DFT results

When Mg4In2N (116) (I41/amd, No. 141) is calculated with r2SCAN meta-GGA, the γ_surf is 0.94 J m-2.
We ran r2SCAN meta-GGA on LiNb2O5 (021) (Cmcm, No. 63) and found that its γ_surf is 0.90 J m-2.
When the (100) surface of Ti2VO6 (P42/mnm) is calculated with r²SCAN+U+rVV10, the γ_surf is 1.23 J m-2.
When Sc3Ni2Si3 (041) (Cmcm, No. 63) (ISPIN = 1) is calculated with r2SCAN meta-GGA, the γ_surf is 1.56 J m-2.
We ran r2SCAN meta-GGA on Ga4SnSb2Se (110) (I-42m, No. 121) and found that its γ_surf is 0.53 J m-2.
When a (001) slab of Ti12Sn3O28(CO4) (C2, No. 5) is calculated with r2SCAN meta-GGA (remark: perhaps lowered by a distortion), the γ_surf is 0.89 J m-2.
We ran r2SCAN meta-GGA on the (001) surface of Sc5O7 (C2/m) and found that its γ_surf is 1.29 J m-2.
We ran r2SCAN meta-GGA on Be8Cd8Ge16BiP31 (10-2) (P1, No. 1) (remark: may be polar) and found that its γ_surf is 0.83 J m-2.
When the (10-2) surface of Cu5SiO4 (P21/c) is calculated with r2SCAN meta-GGA, the γ_surf is 0.54 J m-2.
When the (001) surface of Ge5SbTe7 (Cm) is calculated with RPBE, the γ_surf is 0.00 J m-2.
We ran r2SCAN meta-GGA on the (100) surface of BeGeAs2 (I-42d) and found that its γ_surf is 0.98 J m-2.
We ran r2SCAN meta-GGA on Fe5Pt6Ge (100) (Immm, No. 71) and found that its γ_surf is 1.98 J m-2.
We ran r²SCAN+rVV10 on Au3Ga(NO2)4(NO3)16 (110) (P-1, No. 2) and found that its γ_surf is 0.23 J m-2.
We ran r2SCAN meta-GGA on K6PdGe2 (01-12) (R-3m, No. 166) and found that its γ_surf is 0.20 J m-2.
We ran r2SCAN meta-GGA on NbSn (201) (P213, No. 198) and found that its γ_surf is 1.39 J m-2.
When C15 Laves phase CeIr2 (111) is calculated with GGA-PBEsol, the γ_surf is 2.12 J m-2.
We ran r2SCAN meta-GGA on the (010) surface of Zn3SeS2 (Cc) and found that its γ_surf is 0.47 J m-2.
When Pd5S8 (311) (F-43m, No. 216) is calculated with r2SCAN meta-GGA, the γ_surf is 0.63 J m-2.
We ran r²SCAN+rVV10 on Y3Pd2 (0001) (R-3, No. 148) and found that its γ_surf is 1.26 J m-2.
When ordered Hg0.25Cd0.75Te (103) (I-42m, No. 121) is calculated with r²SCAN+rVV10, the γ_surf is 0.45 J m-2.
When the (11-20) surface of Na2Pb3Br8 (R-3m) is calculated with r²SCAN+rVV10, the γ_surf is 0.27 J m-2.
We ran GGA-PBEsol on TaW3B4 (001) (Pmm2, No. 25) and found that its γ_surf is 3.13 J m-2.
When Hf4N5 (201) (C2/m, No. 12) is calculated with r2SCAN meta-GGA, the γ_surf is 1.42 J m-2.
We ran r2SCAN meta-GGA on NaTlBaO3 (10-1) (Cc, No. 9) and found that its γ_surf is 0.57 J m-2.
When Pd5Ge2 (11-2) (C2/c, No. 15) is calculated with RPBE, the γ_surf is 0.85 J m-2.
When LaNi2SbAs (103) (P4/nmm, No. 129) (ISPIN = 1) is calculated with r2SCAN meta-GGA, the γ_surf is 1.05 J m-2.
We ran r2SCAN meta-GGA on MgIr2 (11-23) (P63/mmc, No. 194) and found that its γ_surf is 2.09 J m-2.
When Nb3W5 (10-14) (R-3m, No. 166) is calculated with r2SCAN meta-GGA, the γ_surf is 3.37 J m-2.
When the (21-31) surface of Sr4SnO6 (R-3c) is calculated with r2SCAN meta-GGA, the γ_surf is 1.09 J m-2.
When Hf5BN4 (100) (I4/m, No. 87) is calculated with r2SCAN meta-GGA, the γ_surf is 2.18 J m-2.
We ran r2SCAN meta-GGA on spinel Y2MgSe4 (100) and found that its γ_surf is 0.53 J m-2.
We ran r2SCAN meta-GGA on the (01-11) surface of AcHf2N3 (P-3m1) and found that its γ_surf is 1.16 J m-2.